{"compound": "HfAl2Ge", "space_group": "I4/mmm", "method": "r2SCAN", "ρ_calc [g/cm3]": 7.50, "decomposition energy ΔEd (compound minus competing phases) [meV atom⁻¹]": 33, "crystal binding energy relative to isolated atoms [eV per atom]": 4.74, "electronic DOS g(EF) [per eV per atom]": 0.36}
{"compound": "alpha-copper(II) orthovanadate", "method": "r²SCAN+U", "ρ_calc [g/cm3]": 4.50, "decomposition energy ΔEd (compound minus competing phases) [meV atom⁻¹]": 6, "observed": "density 4.5 g/cm³ (mcbirneyite, calculated from X-ray cell)"}
{"compound": "ZnGa2SiAs4", "space_group": "I-4", "method": "r2SCAN", "ρ_calc [g/cm3]": 5.00, "decomposition energy ΔEd (compound minus competing phases) [meV atom⁻¹]": 10, "crystal binding energy relative to isolated atoms [eV per atom]": 3.27}
{"compound": "KTlPb", "space_group": "P4/nmm", "method": "r2SCAN", "ρ_calc [g/cm3]": 6.83, "decomposition energy ΔEd (compound minus competing phases) [meV atom⁻¹]": 22, "crystal binding energy relative to isolated atoms [eV per atom]": 2.14, "electronic DOS g(EF) [per eV per atom]": 0.27}
{"compound": "ScHfN2", "space_group": "I4_1/amd", "method": "r2SCAN", "ρ_calc [g/cm3]": 9.14, "decomposition energy ΔEd (compound minus competing phases) [meV atom⁻¹]": -7, "crystal binding energy relative to isolated atoms [eV per atom]": 7.11, "electronic DOS g(EF) [per eV per atom]": 0.21}
{"compound": "Sc2Zr", "space_group": "Cmcm", "method": "r2SCAN", "ρ_calc [g/cm3]": 4.14, "decomposition energy ΔEd (compound minus competing phases) [meV atom⁻¹]": 24, "crystal binding energy relative to isolated atoms [eV per atom]": 4.56, "electronic DOS g(EF) [per eV per atom]": 1.23}
{"compound": "NaMg6GaS8", "space_group": "Fm-3m", "method": "r²SCANh", "ρ_calc [g/cm3]": 2.90, "decomposition energy ΔEd (compound minus competing phases) [meV atom⁻¹]": 43}
{"compound": "Pd4Pt2B", "space_group": "Fddd", "method": "r2SCAN", "ρ_calc [g/cm3]": 13.86, "decomposition energy ΔEd (compound minus competing phases) [meV atom⁻¹]": 2, "crystal binding energy relative to isolated atoms [eV per atom]": 5.02, "electronic DOS g(EF) [per eV per atom]": 0.76}
{"compound": "beta1-PdZn", "method": "r2SCAN", "ρ_calc [g/cm3]": 10.22, "crystal binding energy relative to isolated atoms [eV per atom]": 3.37, "electronic DOS g(EF) [per eV per atom]": 0.204}
{"compound": "Lu6Hf2V5Re3B32", "space_group": "Pm", "method": "HSE06", "ρ_calc [g/cm3]": 9.20, "decomposition energy ΔEd (compound minus competing phases) [meV atom⁻¹]": 21}
{"compound": "BaMg2Cd4", "space_group": "Pnma", "method": "r2SCAN", "ρ_calc [g/cm3]": 5.90, "decomposition energy ΔEd (compound minus competing phases) [meV atom⁻¹]": 36, "crystal binding energy relative to isolated atoms [eV per atom]": 1.61, "electronic DOS g(EF) [per eV per atom]": 0.37}
{"compound": "Ir4Pt4BeSi3", "space_group": "P-43m", "method": "r2SCAN", "ρ_calc [g/cm3]": 15.57, "decomposition energy ΔEd (compound minus competing phases) [meV atom⁻¹]": 76, "crystal binding energy relative to isolated atoms [eV per atom]": 6.36, "electronic DOS g(EF) [per eV per atom]": 0.44}
{"compound": "PtBi2 (platinum dibismuthide)", "space_group": "P31m", "method": "rev-vdW-DF2", "ρ_calc [g/cm3]": 12.86, "decomposition energy ΔEd (compound minus competing phases) [meV atom⁻¹]": 16, "electronic DOS g(EF) [per eV per atom]": 0.33, "observed": "PtBi2 (pyrite, Pa-3): density 13.526 g/cm³ (298 K)"}
{"compound": "MgInAlS4", "space_group": "Imma", "method": "r2SCAN", "ρ_calc [g/cm3]": 3.43, "decomposition energy ΔEd (compound minus competing phases) [meV atom⁻¹]": 34, "crystal binding energy relative to isolated atoms [eV per atom]": 3.98}
{"compound": "rhombohedral PZT (PZT 75/25)", "space_group": "R3c", "method": "r2SCAN", "ρ_calc [g/cm3]": 7.85, "decomposition energy ΔEd (compound minus competing phases) [meV atom⁻¹]": 36, "crystal binding energy relative to isolated atoms [eV per atom]": 6.01}
{"compound": "Cu2BeSiSe4", "space_group": "I-4", "method": "r2SCAN", "ρ_calc [g/cm3]": 5.07, "decomposition energy ΔEd (compound minus competing phases) [meV atom⁻¹]": 3, "crystal binding energy relative to isolated atoms [eV per atom]": 3.81}
{"compound": "VMoO5F", "space_group": "P21", "method": "r2SCAN", "ρ_calc [g/cm3]": 3.98, "decomposition energy ΔEd (compound minus competing phases) [meV atom⁻¹]": 32, "crystal binding energy relative to isolated atoms [eV per atom]": 5.50}
{"compound": "MgCuBe4", "space_group": "F-43m", "method": "PBEsol", "ρ_calc [g/cm3]": 3.44, "decomposition energy ΔEd (compound minus competing phases) [meV atom⁻¹]": 62, "electronic DOS g(EF) [per eV per atom]": 0.26}
{"compound": "orthorhombic YFO", "space_group": "Pnma", "method": "r²SCAN+U", "ρ_calc [g/cm3]": 5.67, "decomposition energy ΔEd (compound minus competing phases) [meV atom⁻¹]": -12, "observed": "density 5.667 g/cm³ (perovskite, from unit-cell volume)"}
{"compound": "Cs2NaSbF6", "space_group": "Fm-3m", "method": "rev-vdW-DF2", "ρ_calc [g/cm3]": 4.60, "decomposition energy ΔEd (compound minus competing phases) [meV atom⁻¹]": 22}
{"compound": "Rb2SnTe4", "space_group": "Pnma", "method": "r2SCAN", "ρ_calc [g/cm3]": 4.65, "decomposition energy ΔEd (compound minus competing phases) [meV atom⁻¹]": 11, "crystal binding energy relative to isolated atoms [eV per atom]": 2.71}
{"compound": "Sc9Re12Ir8N6", "space_group": "P312", "method": "r2SCAN", "ρ_calc [g/cm3]": 14.41, "decomposition energy ΔEd (compound minus competing phases) [meV atom⁻¹]": 182, "crystal binding energy relative to isolated atoms [eV per atom]": 6.95, "electronic DOS g(EF) [per eV per atom]": 0.55}
{"compound": "SnSb4As3", "space_group": "P-3m1", "method": "r2SCAN", "ρ_calc [g/cm3]": 6.01, "decomposition energy ΔEd (compound minus competing phases) [meV atom⁻¹]": 19, "crystal binding energy relative to isolated atoms [eV per atom]": 2.76, "electronic DOS g(EF) [per eV per atom]": 0.11}
{"compound": "ZrSe2 (zirconium(IV) selenide)", "space_group": "R-3m", "method": "r²SCAN+D4", "ρ_calc [g/cm3]": 5.15, "decomposition energy ΔEd (compound minus competing phases) [meV atom⁻¹]": 8, "observed": "ZrSe2 (hexagonal, P-3m1): density 5.48 g/cm³"}